When a 2D sheet of In2SeS is calculated with LDA (remark: doubtful: it includes the strain energy of another functional's geometry), the energy of mixing from InSe and InS as such sheets is 1.901 meV/atom.
We ran r2SCAN on a 2D sheet of In4Se3S (remark: doubtful: the cell and its end members may not have kept one structure) and found that its energy of mixing from InSe and InS as such sheets is 2.726 meV/atom.